{"formula": "wurtzite aluminium nitride", "sg": "P6₃mc", "case": "Be(Al)-Y(Al) pair, charge 0, spin 1/2, about C1 symmetry, nucleus: N with 1 Be at 1.79 Å and 3 Al at 1.88 to 1.89 Å, 2.61 Å from the atom with the most spin", "xc": "r²SCAN on HSE06 geometries", "remark": "in a test radical the isotropic part was over 25% off the all-electron value", "¹⁴N isotropic hyperfine coupling constant [MHz]": 20.4, "nitrogen-14 anisotropic hyperfine parameter (A∥ − a)/2 [MHz]": 8.67}